## Zr2SnPtS8 (space group C2/m), C2/m order with 33% unlike pairs
PBE results
energy relative to the C2/m ordering with 67% unlike pairs: -26.38 meV per atom